BiFe3Li2O8 [#166] by PBE+U -> unit-cell parameter a 6.064 Å, unit cell dimension c 15.56 Å